Simulation summary

With r²SCAN+rVV10, we obtain for the etch step (*Si)(*SiH)2Si• + IF5(g) → (*Si)(*SiH)2SiF + IF4(g) (the dangling bond taking F from IF5) on Si(110), with one H on each top Si atom (1.25 nm² cell) a Si-F distance at the transition state (a bond that the reaction forms) of 2.52 Å, a fluorine–iodine separation in the transition state for the bond that breaks of 1.93 angstrom and a lower limit of the transition-state imaginary vibrational frequency of 208 cm⁻¹.
With HISS, we obtain for an In vacancy near the interface of pseudomorphic In0.5Ga0.5As on InP(001) (8.1 Å into the In0.5Ga0.5As from interface 1, at a site bonded to 4 As) (remark: one site in one model; the defect moves or rebonds away from this site; not converged with the cell's size; the same calculation in HSE06 missed its lab check) a disproportionation energy U_eff for 2 D^q → D^(q+1) + D^(q−1), q = +2 of -0.39 eV, a disproportionation energy U_eff for 2 D^q → D^(q+1) + D^(q−1), q = +1 of 0.98 eV and a disproportionation energy U_eff for 2 D^q → D^(q+1) + D^(q−1), q = 0 of -0.80 eV.
Calculations on the Si-O acid hydrolysis step in wet etching of Zr silicate with aqueous H$_{3}$O⁺ (cluster model SiF$_{3}$-OZr(OH)$_{3}$) (associative pathway, 3 additional explicit waters, etchant concentration 1 mol/L) with PBE0-D3(BJ)/SMD//B3LYP-D4 (remark: this method missed its lab check; the metal has fewer neighbors than in many solids, so may react far more easily than its film; the metal may hold too few waters; forms with a further bridge, which can be much lower, were left out) yield a Gibbs free energy barrier at 25 °C (largest rise from the reactants or any preceding minimum) of 57.1 kJ mol⁻¹ and a log10 of the reaction rate per bond in 1/s from the Eyring equation at 25 °C with 1 M etchant of 2.8.
With DFT-LDA, we obtain for HfO$_{2}$ (orthorhombic, Pca21, polar) with 3.12% of the anions replaced by N and 3.12% by H (Hf$_{32}$O$_{60}$N$_{2}$H$_{2}$ periodic cell, no epitaxial constraint, relaxed lattice) a ⟨ε^S⟩, static relative permittivity of 20.9, an ε$_{11}$^S (static, a = long axis) of 19.0, a strain-clamped static dielectric constant ε$_{bb}$ of 22.3 and a clamped static relative permittivity along the polar axis c of 21.4.
With CCSD(T)//ωB97X-D3(BJ), we obtain for the gas-phase dissociative ionization e⁻ + Ni(CO)(PMe3) → Ni(PMe3) + CO⁺ + 2 e⁻ (remark: not checked against measurements; some of this molecule's thresholds have a large triples correction; a ground state's spin is unsure) a thermochemical reaction threshold ΔE(0 K) of 16.27 eV.
Calculations on a carbon–tin defect pair (CAs–SnIn) in CuAu-I ordered In$_{0.5}$Ga$_{0.5}$As in P$\bar{4}$m2 (In and Ga in alternate (001) planes (the real alloy is mostly random), charge 0, Cs symmetry, local vibrational mode: the 2nd highest of 3) with DFT (r2SCAN) yield a change in harmonic wavenumber when the defect's carbon-12 atom is replaced by carbon-13 of -19.2 cm⁻¹.
Calculations on Mn on Al's site in alpha-Al2O3 in R-3c (charge 0, spin 2, about C1 symmetry, nucleus: Al with 6 O at 1.85 to 1.97 Å, 2.81 Å from the atom with the most spin) with PBEsol on HSE06 geometries (remark: the isotropic part lacks core polarization) yield an isotropic hyperfine parameter a for ²⁷Al of 3.44 MHz and a ²⁷Al anisotropic hyperfine constant b (A∥ = a + 2b) of 0.92 MHz.
Calculations on w-ZnO with 12.5% Ga and 6.25% compensating vacancies on the cation sublattice (stress-free, single Zn$_{39}$Ga$_{6}$O$_{48}$ special quasirandom structure, lowest-barrier path found without constraints for polarization reversal in 48 formula units) with r²SCAN+rVV10 yield a saddle-point volume per cation site of 23.56 Å3, a saddle-point c/a ratio of 1.577 and a calculated E$_{g}$ (at the transition state) of 1.18 eV.